{"formula": "TlBiMo2O6", "sg": "Pmm2", "case": "+3% biaxial strain in the (100) plane, other dimensions held", "xc": "rev-vdW-DF2", "remark": "doubtful", "ΔE vs. the undeformed cell [meV/atom]": 26.66}
{"formula": "anatase-type zirconium(IV) oxide", "sg": "I4₁/amd, No. 141", "case": "at 3 GPa", "xc": "GGA-PBE", "cell length a [Å]": 4.015, "lattice parameter c [Å]": 10.68, "volumetric mass density [g/cm3]": 4.754, "⟨dNN⟩ [Å]": 2.072, "average Zr-site bond length (6 nearest neighbors) [Å]": 2.100, "experiment": "ZrO2 (monoclinic, P21/c) at ambient pressure: density 5.89 g/cm³ (298 K)"}